* tungsten titanium oxide WTiO4 (I41md): WC (remark: doubtful: the average over energy may be far from the value at the Fermi level itself, and can even change the other way) density of electronic states g(E) within roughly 0.4 eV on either side of the Fermi level 0.525 states/eV per atom
* FeCo3 (Pmmn), at 7.5 GPa: r²SCAN density of electronic states g(E) within roughly 0.4 eV on either side of the Fermi level 0.963 states/eV per atom, degree of spin polarisation around E_F -28.26 %, largest local magnetic moment (spin contribution) 2.707 μ_B
* chromium titanium tantalum nitride Cr2TiTaN4 (Cm): GGA-PBEsol density of electronic states g(E) within roughly 0.4 eV on either side of the Fermi level 0.408 states/eV per atom
* lanthanum nickel antimonide La2NiSb (Pnma): optB88-vdW density of electronic states g(E) within roughly 0.4 eV on either side of the Fermi level 0.811 states/eV per atom